Simulation summary

1. AgBrCl, neutral Ag vacancy in a sheet, 36-atom cell: HSE06 (remark: doubtful: the run may have ended in a false, metastable or unconverged electronic or spin state) work function 6.97 eV
2. tetragonal Cd4HgO5 in I4/m, (001)-oriented surface, 7.1 Å thick layer: PBEsol (remark: doubtful) work function 5.01 eV
3. tetragonal Fe5Pt4Pd in P4/mmm, (110)-oriented surface, 3.8 Å thick layer: PBEsol work function 5.03 eV
4. orthorhombic Y3Cu2 in Cmmm, (110)-oriented surface, 4.2 Å thick layer: HSE06 work function 2.99 eV
5. Sr2CoPtO6, slab cut parallel to the (100) plane, thickness ≈ 8 Å: PBEsol work function 5.16 eV
6. Zr3O, slab cut parallel to the (11-20) plane, thickness ≈ 11 Å, Ti substituted for the outermost Zr: PBEsol work function 3.33 eV
7. orthorhombic Mg3In2Ga in Cmmm, (010)-oriented surface, 20.4 Å thick layer: PBEsol work function 3.87 eV
8. orthorhombic BaGa2Al4 in Cmmm, (100)-oriented surface, 9.0 Å thick layer: HSE06 work function 3.52 eV